crystal; symmetry; system; theory; remark; result
amorphous InGaZnO4 with 6.9 OH groups/nm²; -; "surface O atom (bonded to 2 Zn, and to Al of the adsorbate; 0.2 Å below the adsorbate-free surface's top heavy atom) beside the adsorbed product of the step O-AlCl2* + H2O → O-AlCl(OH)* + HCl (earlier: AlCl3 monomer binds at O-H and loses Cl as HCl), adsorption density 0.86 nm⁻²"; HSE06 ΔSCF on r²SCAN+rVV10 geometries; "its lab check passed, but had no case like this; one small patch, and a learned potential made the glass; the surface is metastable, as it has a lower form; the product may have lower forms"; "O 1s binding energy (referenced to the vacuum level of the adsorbate-free surface, calibrated to one measured line) 534.74 eV; O 1s BE shift from the substrate signal 0.20 eV"
alpha-quartz silica; P3221; B–H complex (B_Si–H_i), charge +1, spin 1/2, about C1 symmetry, nucleus: O with 2 Si at 1.60 to 1.64 Å, 2.63 Å from the atom with the most spin; HSE06; HSE06, which gave the structure, may spread the hole too far; "¹⁷O A-tensor eigenvalue of smallest magnitude -2.31 MHz; principal component of A(¹⁷O) with the second-largest magnitude -2.41 MHz; largest-magnitude principal value of the ¹⁷O hyperfine tensor -23.8 MHz; core contribution to the ¹⁷O Fermi contact term 5.69 MHz"